PBEsol+DMFT predicts that CoFeSi (Pnma) (P = 10 GPa) has a largest lasting moment of a d shell in the paramagnet of 0.536 μB, a largest instantaneous moment of a d shell of 1.758 μB and a mass enhancement of the quasiparticles of 1.584. PBEsol+DMFT predicts that GaNiY₂ (P4/mmm) has a largest lasting moment of a d shell in the paramagnet of 0.111 μB, a largest instantaneous moment of a d shell of 1.027 μB and a mass enhancement of the quasiparticles of 1.152. PBEsol+DMFT predicts that Y3TiCo8 (R3m) has a largest lasting moment of a d shell in the paramagnet of 0.323 μB, a largest instantaneous moment of a d shell of 1.648 μB and a mass enhancement of the quasiparticles of 1.541. PBEsol+DMFT gives Al₃Mn (P4₂/mnm) a largest lasting moment of a d shell in the paramagnet of 0.793 μB, a largest instantaneous moment of a d shell of 1.998 μB and a mass enhancement of the quasiparticles of 1.836. PBEsol+DMFT predicts that delafossite MnCuO₂ (R3̄m) has a largest lasting moment of a d shell in the paramagnet of 3.929 μB and a largest instantaneous moment of a d shell of 4.006 μB. PBEsol+DMFT gives Mo2TiVSe8 (Pmm2) a largest lasting moment of a d shell in the paramagnet of 0.413 μB, a largest instantaneous moment of a d shell of 1.855 μB and a mass enhancement of the quasiparticles of 1.246. PBEsol+DMFT predicts that AlFe₃Ti₂ (P4/mmm) has a largest lasting moment of a d shell in the paramagnet of 0.261 μB, a largest instantaneous moment of a d shell of 1.665 μB and a mass enhancement of the quasiparticles of 1.351. PBEsol+DMFT gives NiZr₂SbP (P6₃/mmc) a largest lasting moment of a d shell in the paramagnet of 0.018 μB, a largest instantaneous moment of a d shell of 0.985 μB and a mass enhancement of the quasiparticles of 1.035. PBEsol+DMFT predicts that Ni₇Si (Fm3̄m) (uniaxial ε_[111] = +2.4%, ε⊥ = 0) has a largest lasting moment of a d shell in the paramagnet of 0.275 μB, a largest instantaneous moment of a d shell of 1.044 μB and a mass enhancement of the quasiparticles of 1.905. PBEsol+DMFT predicts that Zn₈Mn₃Hf (P3m1) has a largest lasting moment of a d shell in the paramagnet of 3.596 μB and a largest instantaneous moment of a d shell of 3.698 μB. PBEsol+DMFT predicts that InFe₂S₂ (I4/mmm) has a largest lasting moment of a d shell in the paramagnet of 0.190 μB, a largest instantaneous moment of a d shell of 1.809 μB and a mass enhancement of the quasiparticles of 1.341. PBEsol+DMFT predicts that Co₅Cr (P4/mmm) has a largest lasting moment of a d shell in the paramagnet of 0.641 μB, a largest instantaneous moment of a d shell of 2.021 μB and a mass enhancement of the quasiparticles of 1.873. PBEsol+DMFT gives Sn₂VSe₆ (C2/m) (ε_[010] = +3%, uniaxial) a largest lasting moment of a d shell in the paramagnet of 1.378 μB, a largest instantaneous moment of a d shell of 2.110 μB and a mass enhancement of the quasiparticles of 2.224. PBEsol+DMFT gives MnP-type palladium monosilicide a largest lasting moment of a d shell in the paramagnet of 0.000 μB, a largest instantaneous moment of a d shell of 0.780 μB and a mass enhancement of the quasiparticles of 1.014. PBEsol+DMFT predicts that FeCaOS (Cmc2₁) (with the lattice vectors of CaCoOS) has a largest lasting moment of a d shell in the paramagnet of 3.741 μB and a largest instantaneous moment of a d shell of 3.779 μB. PBEsol+DMFT predicts that NiGe2 (C2/m) (-1.5% uniaxial strain along [100]) has a largest lasting moment of a d shell in the paramagnet of 0.025 μB, a largest instantaneous moment of a d shell of 0.995 μB and a mass enhancement of the quasiparticles of 1.114.